Simulation summary

initially clean Si(111)-(2×2) adatom–rest-atom surface after adsorption of 15.6 H atoms per nm² (1.53 nm² cell) was studied in HSE06//r2SCAN+rVV10 (remark: a rebuilt layer, which a real surface needn't reach; r2SCAN+rVV10 missed its lab check on level shifts), where its change in vacuum level on surface modification, aligned to the potential in the slab interior equals -0.11 eV.

the (101) surface of non-polar orthorhombic (Pbcn) HfO2 (bare, lowest termination found) was studied in r2SCAN+rVV10 (remark: not checked against measurements), where its surface energy equals 1.94 J/m².

the polar Pca2₁ phase of Hf0.5Zr0.5O2 with 12.5 cat.% Ga and compensating vacancies on 3.12% of O sites ((001) film at 0% biaxial strain, one quasi-random Hf14Zr14Ga4O62 cell, single domain, axis 1 the long one and 3 along the polarization as counted from fluorite) was studied in PBEsol (remark: not checked against measurements), where its stiffness coefficient C11 equals 307 GPa, its stiffness coefficient C22 equals 350 GPa, its stiffness coefficient C33 equals 356 GPa, its stiffness coefficient C23 equals 123 GPa, its stiffness coefficient C13 equals 97 GPa and its stiffness coefficient C12 equals 122 GPa.

A Cl atom (bonded to Ta; Cl-Ta 2.25 Å) of intact adsorbed TaCl5 on α-cristobalite SiO2(101) with 4.9 single silanols per nm² (coverage 0.61 per nm²) was studied in HSE06 ΔSCF on r2SCAN+rVV10 geometries (remark: its lab check passed, but had no case like this), where its Cl 2p3/2 BE (vs. E_vac of the adsorbate-free surface, one-point calibration to experiment) equals 205.37 eV.

Within PBEsol on r2SCAN geometries, Mo substituted at the W position in non-crystalline W4N (mean over sites) (remark: not checked against measurements; a learned potential made the glass; some hops differ from the host atom's; sites were chosen for an easy hop of the host's atom) is found to have a binding energy with an adjacent tungsten vacancy, positive when binding is favorable of 0.03 eV and an activation energy offset from tungsten self-diffusion by vacancy hopping (migration energy difference minus vacancy binding energy) of -0.14 eV.

Within r2SCAN, the (Al_{Zr}–H_{i}) defect complex in monoclinic ZrO2 (charge -2) (remark: such values missed their lab check, which had only other elements) is found to have an initial-state chemical shift of the zirconium 3d binding energy for one atom 1.9 Å from the centre of the defect, referenced to the perfect lattice of -0.53 eV, an initial-state chemical shift of the zirconium 3d binding energy for one atom 2.2 Å from the centre of the defect, referenced to the perfect lattice of -0.37 eV, an initial-state chemical shift of the zirconium 3d binding energy for one atom 2.4 Å from the centre of the defect, referenced to the perfect lattice of -0.37 eV and an initial-state chemical shift of the zirconium 3d binding energy for one atom 4.2 Å from the centre of the defect, referenced to the perfect lattice of -0.53 eV.

6-layer WSe2 with AbA BcB CaC AbA BcB CaC stacking (sites lettered from the bottom, anions in capitals) was studied in rev-vdW-DF2 with spin-orbit coupling (remark: not checked against measurements), where its fraction of the CBM probability density in layer 5 from the bottom equals 2 % and its fraction of the CBM probability density in layer 6 from the bottom equals 0.00 %.

Mn at the (10-12)[1-210] symmetric tilt boundary in hexagonal close-packed Ru (substituting for Ru, 5.84 solute atoms per nm²) was studied in r2SCAN, where its nearest-neighbor Mn-Ru distance (shortest) equals 2.49 angstrom, its closest Mn-Mn approach equals 2.70 angstrom, its Bader charge of the Mn solute equals 0.64 e and its expansion normal to the boundary relative to the clean boundary equals -0.12 angstrom.

gaseous RuO(OH) (name: hydroxooxoruthenium) was studied in r2SCAN-D4//ωB97X-D3(BJ) (remark: not checked against measurements; a ground state's spin is unsure), where its ionization energy without geometry relaxation equals 8.47 eV, its AIE equals 8.45 eV, its vertical electron affinity (VEA) equals 1.40 eV, its adiabatic electron affinity equals 1.57 eV and its vertical detachment energy (VDE) of the anion equals 1.59 eV.

the gas-phase dissociative electron attachment e⁻ + Si(vinyl)Cl3 → Si(vinyl)Cl2⁻ + Cl was studied in CCSD(T)//ωB97X-D3(BJ) (remark: not checked against measurements), where its thermochemical reaction threshold ΔE(0 K) equals 2.42 eV.

A Zn atom (neighbours O at 1.97, 2.02 and 2.06 Å; H at 1.62 Å; nearest metal Zn at 2.69 Å; 1.62 Å from the defect) at interstitial H (charge -1; as H on metal; nearest metals Zn at 1.6 Å, Zn at 1.7 Å, Zn at 3.2 Å, Zn at 3.2 Å and Zn at 3.2 Å) in a-GaZnO (Ga:Zn = 1:5) was studied in HSE06 on r2SCAN geometries (remark: such values missed their lab check; a learned potential made the glass; usually not the lowest form at this charge), where its ⁶⁷Zn C_Q equals -20.4 MHz and its EFG tensor asymmetry equals 0.52.

Within ωB97M-V/SMD//B3LYP-D4, the aqueous cleavage of the Si-C bond of Si(OH)3-C≡CH (a cluster model of a low-k film, as made or after a plasma) by HF2⁻ (3 further explicit waters, etchant at 1 mol/L, associative path) (remark: this method missed its lab check; the change with temperature is unreliable; B3LYP-D4 and ωB97M-V disagree, so the saddle may be misplaced) is found to have a ΔG‡(80 °C, largest rise from reactants or any earlier minimum) of 65.0 kJ mol⁻¹ and a lg(k/s⁻¹) per bond from Eyring theory at 80 °C and c(etchant) = 1 mol/L of 3.2.

Within ωB97X-D3(BJ), gaseous LaOF⁺ (doublet, cation of: fluorooxolanthanum) is found to have a harmonic frequency ω_1 (of 3 modes, lowest first) of 111 1/cm, a harmonic frequency ω_2 (of 3 modes, lowest first) of 572 1/cm and a harmonic frequency ω_3 (of 3 modes, lowest first) of 609 1/cm.

Within harmonic transition-state theory on r2SCAN+rVV10//rev-vdW-DF2, the reaction of adsorbed MoO(NH)Cl3 with adsorbed H to produce adsorbed MoO(NH)Cl2 and HCl on the Mo/N-terminated (001) surface of β-Mo2N (remark: the same calculation in rev-vdW-DF2 missed its lab check on barriers; a lower minimum than the products' lies just after the saddle; a much lower path may exist; only an estimate, as no saddle converged) is found to have a log10 of the reverse rate constant in s⁻¹ at 300 °C, per site at unit coverages of 6.1.

Within r2SCAN on r2SCAN+rVV10 geometries, a surface Rh atom (bonded to 9 Rh, and to Cl of the adsorbate; level with the adsorbate-free surface's top heavy atom; one of 3 alike) beside adsorbed atomic Cl on bare Rh(111) (coverage 1.01 per nm²) is found to have a ground-state partial charge on Rh from Bader analysis of 0.07 e and a Bader charge on Rh in the core-hole state, including the charge of the hole of -0.06 e.

V_{In} in cubic In2O3 (charge +1, spin 1, on the In site with 6 O at a mean 2.19 Å, about C1 symmetry, nucleus: O with 1 O at 1.31 Å and 1 In at 2.47 Å, 3.66 Å from the atom with the most spin, mean of 2 alike) was studied in PBEsol on HSE06 geometries (remark: a lower, rearranged state exists; the state is in doubt; the sign means little, as η is near 1), where its CQ(¹⁷O) equals -13.4 MHz.

wurtzite Al0.75Sc0.25N with Mg on 8.33% of the cation sites and Si on 8.33% of the cation sites (stress-free, one quasi-random Al28Sc12Si4Mg4N48 cell) was studied in HSE06 (remark: not checked against measurements), where its unit-cell dimension a equals 3.231 angstrom and its cell length c equals 4.986 angstrom.

Within HSE06 on r2SCAN geometries, a Zn atom (neighbours O at 1.94, 2.06 and 2.12 Å; H at 1.54 Å; nearest metal Zn at 2.95 Å; 1.54 Å from the defect) at interstitial H (charge -1; as H on metal; nearest metals Zn at 1.5 Å, Zn at 1.9 Å, Zn at 2.3 Å, In at 2.7 Å and Zn at 3.3 Å) in amorphous In-Ga-Zn oxide (In:Ga:Zn = 2:1:2) (remark: such values missed their lab check; a learned potential made the glass; usually not the lowest form at this charge; includes a lasting rearrangement of the glass) is found to have a ⁶⁷Zn C_Q of -39.5 MHz and an EFG tensor asymmetry of 0.52.

C_{i} in monoclinic Ga2O3 was studied in r2SCAN, where its Bader charge of the C atom in charge state +4 equals 2.35 e, its Bader charge of the C atom in charge state +2 equals 1.25 e and its Bader charge of the C atom in charge state 0 equals 0.19 e.

Within r2SCAN, an O atom (bonded to 2 Ga and 1 Zn; 3.63 Å from the defect) at interstitial H (charge -1; as a hydroxyl; nearest metals Ga at 2.2 Å, Ga at 2.3 Å, Ga at 2.6 Å, Zn at 2.7 Å and Ga at 2.8 Å) in melt-quenched amorphous InGaZnO4 (quench rate 270 K/ps) (remark: such values missed their lab check; a learned potential made the glass; metals trap two of the electrons, and in HSE06 such forms are almost never as stable as charge +1; includes a lasting rearrangement of the glass) is found to have a C_Q (e²qQ/h) of ¹⁷O of 3.82 MHz and an EFG tensor asymmetry of 0.82.

Within vdW-DF2, SiMe3F adsorbed on bare Ir(111) (coverage 0.98 per nm², intact) (remark: the same calculation in r2SCAN+rVV10 missed its lab check) is found to have a binding energy to the surface (negative if bound) of -0.39 eV.

Within LC-ωPBE-D3(BJ)/SMD//B3LYP-D4 with no outer waters, the aqueous conversion of [Co(NH3)(H2O)5]²⁺ (octahedral, quartet) to [Co(NH3)(H2O)4]²⁺ (trigonal bipyramidal, quartet) (balanced by liquid water) (remark: not checked against measurements) is found to have a ΔG° at 25 °C of 13.1 kJ mol⁻¹.

CC(C)O adsorbed on the Mo (110) facet was studied in rev-vdW-DF2 (remark: this method missed its lab check; some starts fell apart, so it may be short-lived), where its E_form (ref. CH4(g), H2O(g), H2(g)) equals 3.51 eV.

Within HSE06, Ti_{i} in beta-Si3N4 (No. 176) (remark: a lower state may be missing; a charge may not be stable; the carriers may be the host's own; this method missed its lab check) is found to have a lowest stable net charge of -4 e.